Compound & Space group & System & Functional & E_vac − E_VBM [eV] & measured \\
\hline
(001)-oriented SrMnSn surface & P4/nmm & - & r2SCAN meta-GGA & 2.20 & - \\
(11-20)-oriented CdS surface & R3m & - & r2SCAN meta-GGA & 6.29 & CdS (P63mc): ionisation energy = 7.21 eV \\
PtS2 & R-3m & (0001) surface & r²SCAN+D4 & 6.21 & - \\
(111)-oriented HfSnO4 surface & P2/c & - & r2SCAN meta-GGA & 7.20 & - \\